compound & symmetry & theory & result \\
\hline
orthorhombic Mg$_{4}$In$_{2}$Ga & Cmcm & DFT-r2SCAN & bandwidth of hyperbolic dispersion 0.00 eV; absorptive part ε$_{2}$ of the interband dielectric function averaged from 800 to 2500 nm 62 \\
KSr2SbCl8 & P2/m & r2SCAN+rVV10 & calculated min. direct gap (incl. SOC) 3.22 eV \\